DFT results

amorphous SiO2 after drying, with exposed, strained Si and a free OH coverage of 1.4 per nm², reaction MoCl5 → MoCl4* + Cl* at a full inhibitor layer of aniline (bound by aniline → C6H6N* + H*; 1.4 per nm²), slab cell with a surface area of 1.45 nm²
functional: r2SCAN+rVV10
remark: not checked against measurements; one patch of a glass that a learned potential made; the slab has a lower form
transition-state energy (relative to the separated reactants): 0.34 eV
activation barrier (from the adsorbed state): 1.49 eV
reaction energy (from the separated reactants to the adsorbed products): -0.90 eV

amorphous Si3N4, surface groups: 4.3 NH2/nm² + 4.3 NH/nm², reaction [C2H3O2]* + Ru(chd)(CO)3 → [C2H3O2]Ru(chd)(CO)2* + CO (Ru(chd)(CO)3 = tricarbonyl(1,3-cyclohexadiene)ruthenium) at a full inhibitor layer of acetic acid (bound by AcOH + NH2* → C2H3O2* + NH3; 4.3 per nm²), less one molecule per cell,, slab cell with a surface area of 1.16 nm²
functional: r2SCAN+rVV10
remark: not checked against measurements; from a constrained structure, not a true saddle; its edge-sharing tetrahedra may be unusually reactive; one patch of a glass that a learned potential made; the slab has a lower form
transition-state energy (relative to the separated reactants): 1.12 eV
activation barrier (from the adsorbed state): 1.92 eV

amorphous Al2O3 surface with an OH density of 7.2 nm⁻², reaction WF6 → WF5* + F* at a full inhibitor layer of acetic acid (bound by AcOH + OH* → C2H3O2* + H2O; 5.4 per nm²), slab cell with a surface area of 1.11 nm²
functional: optB88-vdW//r2SCAN+rVV10
remark: not checked against measurements; from a constrained structure, not a true saddle; one patch of a glass that a learned potential made; the reference layer relaxed to a lower form; the slab has a lower form
transition-state energy (relative to the separated reactants): 1.25 eV
activation barrier (from the adsorbed state): 1.70 eV
shift of the transition-state energy by the inhibitor (inhibited less uninhibited surface, each at its best site): 2.54 eV

clean ruthenium (0001) surface, reaction Hf(NMe2)4 → C8H23HfN4* + H* (by C-H scission; Hf(NMe2)4 = tetrakis(dimethylamido)hafnium) at a full inhibitor layer of 1,2,4-triazole (bound by triazole → C2H3N3*; 3.8 per nm²), slab cell with a surface area of 1.57 nm²
functional: r2SCAN+rVV10
remark: not checked against measurements
transition-state energy (relative to the separated reactants): -0.61 eV
activation barrier (from the adsorbed state): 0.33 eV
shift of the transition-state energy by the inhibitor (inhibited less uninhibited surface, each at its best site): 2.96 eV
reaction energy (from the separated reactants to the adsorbed products): -0.82 eV

clean tungsten (110) surface, reaction HfCp(NMe2)3 → C11H22HfN3* + H* (by C-H scission; HfCp(NMe2)3 = (cyclopentadienyl)tris(dimethylamido)hafnium) at a full inhibitor layer of butanoic acid (bound by nPrCOOH → C4H7O* + O* + ½ H2; 4.0 per nm²), slab cell with a surface area of 1.48 nm²
functional: r2SCAN+rVV10
remark: not checked against measurements
transition-state energy (relative to the separated reactants): -0.04 eV
activation barrier (from the adsorbed state): 1.00 eV
shift of the transition-state energy by the inhibitor (inhibited less uninhibited surface, each at its best site): 3.17 eV